Computed values

The recoil ejection of AlF from the surface of aluminum (100) (clean starting surface, added fluorine coverage 0.8 nm⁻²) (kick along the outward normal to the group AlF as a whole with ligands that it shared with its neighbours, which has 8 Al-Al and 1 F-Al bonds to the surface and whose Al lies 1.16 Å below the highest atom, 1.27 nm² cell at 0 K) was studied in r2SCAN molecular dynamics (remark: not checked against measurements), where its outward kinetic energy left to the AlF once it has escaped (estimated after a recoil of 3.124 eV) equals 0.01 eV and its outward kinetic energy left to the AlF once it has escaped (estimated after a recoil of 4.238 eV) equals 1.29 eV.